Simulation summary

Formula & Space group & Case & Method & IP [eV] \\
\hline
PbZr₃O₈ & I-42m & (112) facet, outermost layer 2 O, subsurface 2 O and PbZr₃, from the bulk band edges & DFT-HSE06 & 7.93 \\
half-Heusler niobium iron antimonide & - & (111) facet, outermost layer Sb, subsurface Fe, from the bulk band edges & DFT-HSE06 & 5.18 \\